Computed values

zinc-blende SiGe (F-43m), Pd-for-Si substitution (Pd_Si), an ordered alloy, charge +1, spin 1/2, about C3v symmetry, nucleus: Ge with 3 Si at 2.39 to 2.42 Å and 1 Pd at 2.45 Å, 4.06 Å from the atom with the most spin, mean of 3 alike
functional: r2SCAN on HSE06 geometries
remark: sensitive to the k-mesh; rough, as it's sensitive to the k-mesh; the isotropic part lacks core polarization
a_iso(⁷³Ge): -4.78 MHz
⁷³Ge dipolar hyperfine constant T (A∥ = a_iso + 2T): -1.63 MHz

diamond-cubic Ge (Fd-3m), Fe on a lattice site (Fe_Ge), at the measured lattice, charge -2, spin 2, about D2d symmetry, nucleus: Ge with 4 Ge at 2.44 to 2.46 Å, 3.97 Å from the atom with the most spin, mean of 8 alike
functional: PBEsol on HSE06 geometries
remark: another electronic state than HSE06's; the isotropic part lacks core polarization
a_iso(⁷³Ge): -2.49 MHz
⁷³Ge dipolar hyperfine constant T (A∥ = a_iso + 2T): -0.20 MHz

rutile GeO2 (P42/mnm), N on O's site next to N on O's site, charge 0, spin 1, about C2h symmetry, nucleus: Ge with 5 O at 1.88 to 1.89 Å and 1 N at 1.94 Å, 1.94 Å from the atom with the most spin, mean of 2 alike
functional: PBEsol on HSE06 geometries
remark: the isotropic part lacks core polarization
a_iso(⁷³Ge): 7.10 MHz
⁷³Ge dipolar hyperfine constant T (A∥ = a_iso + 2T): 0.17 MHz

sapphire (Al2O3), Ge–Ge complex (Ge_Al–Ge_Al), charge +1, spin 1/2, about C3 symmetry, nucleus: Ge with 3 O at 1.89 Å, part of the defect and with the most spin
functional: r2SCAN on HSE06 geometries
remark: this charge is never the stable one; the isotropic part lacks core polarization
a_iso(⁷³Ge): -1524 MHz
⁷³Ge dipolar hyperfine constant T (A∥ = a_iso + 2T): -4.06 MHz